DFT results

## the reaction HCOOH* → CHOH* + O* on Ru(0001) precovered with 5.9 CH3 per nm², 1.02 nm² cell
harmonic transition-state theory on r²SCAN+rVV10//rev-vdW-DF2 results
remark: the same calculation in rev-vdW-DF2 missed its lab check on clean surfaces' barriers; any barrier to entering the layer is left out
log10(sr) at 300 °C, with sr the reactive sticking coefficient without blocking by the layer: -5.7

## As substituting for the Si atom at a dangling-bond site (three C back bonds) near the interface between SiO₂ and the polar faces of 4H-SiC, 0.8 Å inside 4H-SiC from interface 1, SiO₂/4H-SiC on the (0001) Si face
hybrid DFT (HSE06) results
remark: one site in one model
M_tot (spin) for charge state +1: 1 μ_B
closest-neighbor bond length of the As atom, to C, charge state +1: 1.925 Å
IAO charge of the As atom, charge state +1: 0.93 e
highest Hirshfeld atomic spin density, on As, q = +1: 0.47 μ_B

## wurtzite ZnO (space group P63mc), As on O's site, net spin 1 μB at charge 0 and 0 μB at charge -1
DFT (r2SCAN) results
remark: this method missed its lab check
(0/-1) level relative to the valence band maximum: 1.14 eV
(0/-1) level's depth below the conduction band minimum: 0.12 eV
measured: ZnO (P63mc): defect level above the valence band 115 meV (for As, As-related acceptor, shallower of two, photoluminescence), defect level above the valence band 164 meV (for As, As-related acceptor, deeper of two, photoluminescence)

## gas-phase abstraction Ir(acac)(CO)2 + O → Ir(CH3C(O)CHC(CH2)O)(CO)2 + OH, acac: acetylacetonate
r²SCAN-D4//ωB97X-D3(BJ) results
remark: the same calculation in ωB97M-V missed its lab check on activation energies
enthalpy of the transition state at 298 K relative to the separated reactants for step 1 of 2 on the triplet pathway: -23.4 kJ mol⁻¹